Calculations on the etch step (*O)2Si(OH)2 + H2O(g) + H2O(g) → (*O)Si(OH)3 + *OH + H2O(g) (H2O breaking the Si-O back bond, with a second H2O as the proton's relay; once the site has reacted with 1 H2O) on amorphous SiO2 with a surface OH density of 4.1 nm⁻² (initial d(Si-O) = 1.61, 1.63, 1.63, 1.63 Å at the reacting Si, 1.63 Å bond broken, cell area 1.45 nm²) with r2SCAN+rVV10 (remark: not checked against measurements; one patch of a glass that a learned potential made; one site of one small amorphous model; the surface is metastable, as it has a lower form) yield a co-adsorption energy of both molecules before reaction (negative if bound) of -1.46 eV, a reaction energy (from the separated reactants to the separated products) of -0.33 eV, a reaction energy (from the separated reactants to the separated products, at the best site found) of -0.39 eV, a reaction energy (from the separated reactants to the adsorbed products, before desorption) of -0.92 eV and a desorption energy of the gaseous product of 0.59 eV.